{"compound": "Cu", "space_group": "Fm-3m", "system": "Ru_Cu-O_i pair, 108-site supercell", "method": "RPBE on rescaled r2SCAN geometries", "remark": "not checked against measurements", "binding energy (most stable structure identified, positive for attraction and negative for repulsion) [eV]": 0.031}